Calculated properties

* W2Be3Si (P4332), (110)-oriented surface: r2SCAN WF 4.83 eV
* WMoO6 (Pmn21): G₀W₀@r²SCAN calculated G₀W₀ quasiparticle band gap 3.00 eV
* Ca4VO5 (I4/m): r²SCAN+U largest atomic magnetic moment 2.29 Bohr magnetons, Js 0.00 T, E(lowest non-FM order) − E(FM) -25.7 meV per magnetic atom
* NaCaCuSi (Pmmn): r2SCAN calculated band gap 0.00 eV